First-principles data

PtFr₂Cl₆ in Fm3̄m, cubic / r2SCAN + spin-orbit coupling / magnitude of the valence-band spin splitting: 0.00 meV / spin-splitting parameter α of the valence band: 0.00 eV Å / conduction-band spin splitting Δc: 0.00 meV / spin-splitting coefficient αCB: 0.00 eV Å
C₁₇H₂₀O in Cc, monoclinic / r2SCAN + spin-orbit coupling / magnitude of the valence-band spin splitting: 0.00 meV / conduction-band spin splitting Δc: 0.00 meV
CdPbLi₂Br₆ in R3, rhombohedral / r2SCAN + spin-orbit coupling / magnitude of the valence-band spin splitting: 96 meV / conduction-band spin splitting Δc: 96 meV / spin-splitting coefficient αCB: 0.41 eV Å
Cu₂BaH₄ in Cc, monoclinic / r2SCAN + spin-orbit coupling / magnitude of the valence-band spin splitting: 33 meV / conduction-band spin splitting Δc: 3 meV